Relaxed structures from a DFT study of Mo(CO)6 adsorbed on bare hexagonal La2O3(0001)

They can include metastable forms and reference structures, such as a clean host or a free molecule. Learned potentials proposed many of the starting structures, and made any amorphous part.

A slab (C6La36MoO60), relaxed in r2SCAN+rVV10 with the first 45 atoms held:
103
Lattice="11.7859 0 0 -5.893 10.2069 0 0 0 31" pbc="T T F"
O 1.963 1.134 5
O 5.891 1.134 5
O 9.82 1.134 5
O -0.001 4.536 5
O 3.927 4.536 5
O 7.856 4.536 5
O -1.966 7.938 5
O 1.963 7.938 5
O 5.891 7.938 5
La -0.001 2.267 5.603
La 3.928 2.267 5.603
La 7.856 2.267 5.603
La -1.965 5.67 5.603
La 1.963 5.67 5.603
La 5.892 5.67 5.603
La -3.93 9.072 5.603
La -0.001 9.072 5.603
La 3.928 9.072 5.603
O 3.926 0 7.106
O 7.855 0 7.106
O 11.784 0 7.106
O 1.962 3.402 7.106
O 5.891 3.402 7.106
O 9.819 3.402 7.106
O -0.002 6.805 7.106
O 3.926 6.805 7.106
O 7.855 6.805 7.106
La 1.96 1.131 8.585
La 5.888 1.131 8.585
La 9.817 1.131 8.585
La -0.005 4.533 8.585
La 3.924 4.533 8.585
La 7.853 4.533 8.585
La -1.969 7.936 8.585
La 1.96 7.936 8.585
La 5.888 7.936 8.585
O -0.004 2.265 9.241
O 3.924 2.265 9.241
O 7.853 2.265 9.241
O -1.968 5.668 9.241
O 1.96 5.668 9.241
O 5.889 5.668 9.241
O -3.933 9.07 9.241
O -0.004 9.07 9.241
O 3.924 9.07 9.241
O 1.977 1.132 11.003
O 5.892 1.126 11.024
O 9.794 1.113 11.045
O -0.004 4.548 10.996
O 3.906 4.512 11
O 7.876 4.521 11.017
O 1.963 7.946 11.039
O -1.97 7.936 11.084
O 5.884 7.968 11.066
La -0.002 2.268 11.68
La 3.938 2.267 11.683
La 7.834 2.276 11.689
La -1.965 5.641 11.668
La 5.88 5.647 11.701
La 1.972 5.664 11.667
La -3.939 9.104 11.686
La 0.005 9.085 11.69
La 3.915 9.063 11.7
O 7.827 0.011 13.138
O 3.898 0.06 13.133
O 5.867 3.458 13.09
O 3.922 6.661 13.136
O 0.041 0.209 13.209
O -1.831 3.375 13.192
O 1.848 3.381 13.246
O 0.054 6.698 13.17
O 7.805 6.732 13.184
La 9.717 1.077 14.566
La 0.013 4.646 14.62
La -2 7.911 14.563
La 2.057 1.112 14.671
La 5.889 1.101 14.66
La 3.931 4.558 14.692
La 7.862 4.562 14.744
La 1.929 7.917 14.681
La 5.927 7.884 14.718
O 3.941 9.015 14.985
O 7.83 2.283 15.082
O -0.073 9.019 15.081
O -3.909 9.05 15.148
O 3.988 2.281 15.19
O -1.945 5.699 15.222
O 5.889 5.648 15.338
O 1.961 5.692 15.323
O -0.175 2.343 15.655
C 0.079 1.735 16.83
O 1.865 10.036 16.936
O 1.284 1.49 17.05
C 8.719 0.339 17.365
O 8.824 3.871 17.573
O 5.707 8.565 17.574
C 9.368 2.921 17.941
C 5.256 9.548 17.976
Mo 10.26 1.14 18.308
C -0.102 1.881 19.663
C 9.175 0.675 19.96
O 0.632 2.266 20.441
O 8.578 0.408 20.9

A slab (C6La36MoO60), relaxed in r2SCAN+rVV10 with the first 45 atoms held:
103
Lattice="11.7859 0 0 -5.893 10.2069 0 0 0 31" pbc="T T F"
O 1.963 1.134 5
O 5.891 1.134 5
O 9.82 1.134 5
O -0.001 4.536 5
O 3.927 4.536 5
O 7.856 4.536 5
O -1.966 7.938 5
O 1.963 7.938 5
O 5.891 7.938 5
La -0.001 2.267 5.603
La 3.928 2.267 5.603
La 7.856 2.267 5.603
La -1.965 5.67 5.603
La 1.963 5.67 5.603
La 5.892 5.67 5.603
La -3.93 9.072 5.603
La -0.001 9.072 5.603
La 3.928 9.072 5.603
O 3.926 0 7.106
O 7.855 0 7.106
O 11.784 0 7.106
O 1.962 3.402 7.106
O 5.891 3.402 7.106
O 9.819 3.402 7.106
O -0.002 6.805 7.106
O 3.926 6.805 7.106
O 7.855 6.805 7.106
La 1.96 1.131 8.585
La 5.888 1.131 8.585
La 9.817 1.131 8.585
La -0.005 4.533 8.585
La 3.924 4.533 8.585
La 7.853 4.533 8.585
La -1.969 7.936 8.585
La 1.96 7.936 8.585
La 5.888 7.936 8.585
O -0.004 2.265 9.241
O 3.924 2.265 9.241
O 7.853 2.265 9.241
O -1.968 5.668 9.241
O 1.96 5.668 9.241
O 5.889 5.668 9.241
O -3.933 9.07 9.241
O -0.004 9.07 9.241
O 3.924 9.07 9.241
O 9.84 1.118 11.018
O 1.963 1.16 11.045
O 0.002 4.532 11.025
O 3.917 4.527 11.038
O 7.862 4.56 11
O -1.961 7.921 11.003
O 5.876 7.928 10.995
O 5.859 1.119 11.064
O 1.96 7.937 11.084
La -0.023 2.276 11.69
La 3.926 2.277 11.699
La 7.866 2.283 11.701
La -1.964 5.655 11.683
La 1.953 5.652 11.69
La 5.898 5.659 11.667
La -3.934 9.066 11.68
La -0.037 9.059 11.686
La 3.95 9.08 11.668
O 1.94 3.415 13.138
O 9.752 3.392 13.09
O 6.006 3.469 13.136
O -0.073 6.792 13.135
O 7.889 0.074 13.184
O 4.043 6.803 13.169
O -3.971 6.908 13.245
O -5.808 10.094 13.19
O -2.13 10.062 13.21
La 1.957 1.246 14.565
La 5.8 7.864 14.618
La 1.965 7.975 14.563
La 5.951 1.124 14.719
La 9.795 1.109 14.744
La 0.022 4.549 14.66
La 7.836 4.515 14.692
La 3.925 4.569 14.681
La -1.904 7.861 14.672
O 3.979 2.278 14.993
O -0.033 2.276 15.074
O 1.97 5.753 15.081
O 0.024 9.059 15.148
O -1.95 5.605 15.193
O 3.908 9.033 15.221
O 7.869 2.275 15.338
O 5.869 5.655 15.32
O -4.088 9.178 15.653
C -3.436 9.264 16.829
O 2.043 3.565 16.935
O -2.618 8.346 17.05
C 2.085 2.478 17.364
O 10.867 0.628 17.564
O 5.244 0.973 17.583
C 0.175 0.628 17.934
C 4.165 0.873 17.982
Mo 2.162 0.743 18.308
C -3.669 9.344 19.66
C 2.014 1.914 19.959
O -3.643 8.514 20.436
O 1.941 2.564 20.899

A slab (C6La36MoO60), relaxed in r2SCAN+rVV10 with the first 45 atoms held:
103
Lattice="11.7859 0 0 -5.893 10.2069 0 0 0 31" pbc="T T F"
O 1.963 1.134 5
O 5.891 1.134 5
O 9.82 1.134 5
O -0.001 4.536 5
O 3.927 4.536 5
O 7.856 4.536 5
O -1.966 7.938 5
O 1.963 7.938 5
O 5.891 7.938 5
La -0.001 2.267 5.603
La 3.928 2.267 5.603
La 7.856 2.267 5.603
La -1.965 5.67 5.603
La 1.963 5.67 5.603
La 5.892 5.67 5.603
La -3.93 9.072 5.603
La -0.001 9.072 5.603
La 3.928 9.072 5.603
O 3.926 0 7.106
O 7.855 0 7.106
O 11.784 0 7.106
O 1.962 3.402 7.106
O 5.891 3.402 7.106
O 9.819 3.402 7.106
O -0.002 6.805 7.106
O 3.926 6.805 7.106
O 7.855 6.805 7.106
La 1.96 1.131 8.585
La 5.888 1.131 8.585
La 9.817 1.131 8.585
La -0.005 4.533 8.585
La 3.924 4.533 8.585
La 7.853 4.533 8.585
La -1.969 7.936 8.585
La 1.96 7.936 8.585
La 5.888 7.936 8.585
O -0.004 2.265 9.241
O 3.924 2.265 9.241
O 7.853 2.265 9.241
O -1.968 5.668 9.241
O 1.96 5.668 9.241
O 5.889 5.668 9.241
O -3.933 9.07 9.241
O -0.004 9.07 9.241
O 3.924 9.07 9.241
O 1.952 1.128 11.036
O 5.875 1.127 10.994
O 9.844 1.117 11.045
O 3.951 4.526 10.999
O 7.846 4.548 11.004
O 5.89 7.943 11.026
O 1.961 7.961 11.019
O -0.031 4.514 11.063
O -1.968 7.934 11.084
La 0.007 2.261 11.697
La 3.921 2.277 11.666
La 7.849 2.265 11.68
La -1.993 5.646 11.686
La 1.981 5.67 11.701
La 5.879 5.678 11.683
La 3.924 9.047 11.692
La -3.95 9.072 11.69
La 0.017 9.088 11.668
O 2.071 3.463 13.137
O 3.886 6.739 13.088
O 7.809 6.749 13.138
O 5.898 10.185 13.139
O 3.986 0.097 13.166
O 7.794 0.132 13.186
O 5.964 3.318 13.245
O 9.62 3.326 13.212
O 0.081 6.796 13.184
La 5.782 1.089 14.617
La 9.916 1.074 14.564
La -1.933 7.92 14.564
La 1.99 1.116 14.679
La 3.901 4.531 14.691
La 0.02 4.586 14.721
La 7.819 4.627 14.673
La 1.925 7.926 14.743
La 5.918 7.952 14.663
O 0.034 2.303 15.01
O -1.964 5.696 15.148
O -3.853 9.038 15.083
O 3.916 9.038 15.056
O 5.845 5.717 15.199
O -0.047 9.075 15.223
O 3.904 2.257 15.316
O 1.975 5.675 15.339
O 7.869 2.077 15.65
C 8.267 2.594 16.828
O -5.736 10.158 16.934
O 7.884 3.763 17.05
C 11.03 0.543 17.365
O -0.472 4.041 17.592
O 2.049 9.078 17.554
C 2.589 10.029 17.928
C -1.097 3.156 17.987
Mo 9.57 1.485 18.307
C 8.203 2.337 19.655
C 10.505 0.77 19.961
O 7.49 2.77 20.427
O 11.027 0.381 20.904

A slab (C6La36MoO60), relaxed in r2SCAN+rVV10 with the first 45 atoms held:
103
Lattice="11.7859 0 0 -5.893 10.2069 0 0 0 31" pbc="T T F"
O 1.963 1.134 5
O 5.891 1.134 5
O 9.82 1.134 5
O -0.001 4.536 5
O 3.927 4.536 5
O 7.856 4.536 5
O -1.966 7.938 5
O 1.963 7.938 5
O 5.891 7.938 5
La -0.001 2.267 5.603
La 3.928 2.267 5.603
La 7.856 2.267 5.603
La -1.965 5.67 5.603
La 1.963 5.67 5.603
La 5.892 5.67 5.603
La -3.93 9.072 5.603
La -0.001 9.072 5.603
La 3.928 9.072 5.603
O 3.926 0 7.106
O 7.855 0 7.106
O 11.784 0 7.106
O 1.962 3.402 7.106
O 5.891 3.402 7.106
O 9.819 3.402 7.106
O -0.002 6.805 7.106
O 3.926 6.805 7.106
O 7.855 6.805 7.106
La 1.96 1.131 8.585
La 5.888 1.131 8.585
La 9.817 1.131 8.585
La -0.005 4.533 8.585
La 3.924 4.533 8.585
La 7.853 4.533 8.585
La -1.969 7.936 8.585
La 1.96 7.936 8.585
La 5.888 7.936 8.585
O -0.004 2.265 9.241
O 3.924 2.265 9.241
O 7.853 2.265 9.241
O -1.968 5.668 9.241
O 1.96 5.668 9.241
O 5.889 5.668 9.241
O -3.933 9.07 9.241
O -0.004 9.07 9.241
O 3.924 9.07 9.241
O 1.987 1.118 11.045
O 5.879 1.128 11.037
O 9.804 1.125 10.995
O -0.013 4.548 11.003
O 7.88 4.527 10.999
O -1.966 7.942 11.025
O 5.889 7.961 11.018
O 3.898 4.514 11.063
O 1.96 7.935 11.084
La -0.008 2.265 11.68
La 3.935 2.261 11.698
La 7.85 2.277 11.666
La 1.934 5.645 11.686
La -1.978 5.678 11.683
La 5.91 5.67 11.701
La -3.933 9.047 11.691
La -0.021 9.072 11.69
La 3.946 9.087 11.669
O 6.004 3.464 13.136
O -0.047 6.747 13.136
O 7.814 6.744 13.089
O -1.963 10.181 13.138
O -0.058 0.13 13.188
O 7.913 0.099 13.167
O -1.895 3.315 13.245
O 1.759 3.33 13.21
O 4.008 6.793 13.184
La 2.058 1.071 14.564
La 9.711 1.09 14.618
La 1.996 7.919 14.563
La 5.919 1.115 14.68
La 7.829 4.529 14.692
La -0.037 4.626 14.673
La 3.949 4.588 14.721
La 5.856 7.926 14.743
La -1.94 7.951 14.662
O 3.962 2.304 15
O -3.939 9.038 15.066
O 0.075 9.036 15.081
O -2.013 5.715 15.196
O 1.964 5.697 15.15
O 3.883 9.074 15.22
O 7.832 2.255 15.319
O 5.904 5.675 15.339
O 0.012 2.076 15.651
C 0.411 2.594 16.829
O -1.795 10.175 16.933
O 0.027 3.762 17.051
C 3.18 0.551 17.363
O 3.462 4.042 17.588
O 5.974 9.085 17.556
C -5.268 10.033 17.928
C 2.835 3.158 17.985
Mo 1.718 1.488 18.307
C 0.356 2.343 19.659
C 2.653 0.768 19.958
O -0.351 2.779 20.434
O 3.177 0.375 20.898

A slab (C6La36MoO60), relaxed in r2SCAN+rVV10 with the first 45 atoms held:
103
Lattice="11.7859 0 0 -5.893 10.2069 0 0 0 31" pbc="T T F"
O 1.963 1.134 5
O 5.891 1.134 5
O 9.82 1.134 5
O -0.001 4.536 5
O 3.927 4.536 5
O 7.856 4.536 5
O -1.966 7.938 5
O 1.963 7.938 5
O 5.891 7.938 5
La -0.001 2.267 5.603
La 3.928 2.267 5.603
La 7.856 2.267 5.603
La -1.965 5.67 5.603
La 1.963 5.67 5.603
La 5.892 5.67 5.603
La -3.93 9.072 5.603
La -0.001 9.072 5.603
La 3.928 9.072 5.603
O 3.926 0 7.106
O 7.855 0 7.106
O 11.784 0 7.106
O 1.962 3.402 7.106
O 5.891 3.402 7.106
O 9.819 3.402 7.106
O -0.002 6.805 7.106
O 3.926 6.805 7.106
O 7.855 6.805 7.106
La 1.96 1.131 8.585
La 5.888 1.131 8.585
La 9.817 1.131 8.585
La -0.005 4.533 8.585
La 3.924 4.533 8.585
La 7.853 4.533 8.585
La -1.969 7.936 8.585
La 1.96 7.936 8.585
La 5.888 7.936 8.585
O -0.004 2.265 9.241
O 3.924 2.265 9.241
O 7.853 2.265 9.241
O -1.968 5.668 9.241
O 1.96 5.668 9.241
O 5.889 5.668 9.241
O -3.933 9.07 9.241
O -0.004 9.07 9.241
O 3.924 9.07 9.241
O 1.96 1.131 11.024
O 5.886 1.129 11.032
O 9.82 1.134 11.015
O -0.002 4.532 11.031
O 3.925 4.529 11.015
O 7.853 4.534 11.03
O -1.973 7.937 11.015
O 1.96 7.936 11.045
O 5.887 7.938 11.031
La -0.006 2.262 11.68
La 3.922 2.268 11.679
La 7.858 2.262 11.682
La -1.968 5.674 11.682
La 1.968 5.66 11.684
La 5.883 5.665 11.682
La -3.93 9.07 11.679
La -0.015 9.067 11.684
La 3.927 9.081 11.685
O 7.867 0.031 13.148
O -0.039 6.796 13.148
O 3.946 6.773 13.148
O -0.008 0.026 13.155
O 1.988 3.389 13.155
O 5.888 3.396 13.175
O 9.819 3.399 13.175
O 7.851 6.805 13.175
O -1.993 10.185 13.155
La 1.96 1.131 14.627
La 5.908 1.137 14.645
La -0.019 4.548 14.645
La 1.96 7.935 14.616
La 5.885 7.915 14.645
La 9.833 1.132 14.696
La 3.917 4.519 14.695
La 7.853 4.533 14.67
La -1.978 7.949 14.695
O 1.947 5.681 15.213
O 0.013 9.074 15.211
O 3.919 9.052 15.211
O 3.934 2.23 15.273
O 0.022 2.292 15.271
O 7.864 2.267 15.288
O -1.976 5.676 15.287
O 5.885 5.657 15.287
O -3.969 9.078 15.274
O 11.048 0.45 17.593
O 2.698 3.798 17.605
O -1.989 9.353 17.598
C 0.26 0.695 18.092
C 2.421 2.808 18.103
C -2.712 10.085 18.094
Mo 1.953 1.12 19.184
C 3.561 1.546 20.385
C 0.772 2.289 20.387
C -4.373 9.706 20.366
O -4.61 8.809 21.031
O 4.447 1.785 21.062
O 0.117 2.932 21.065
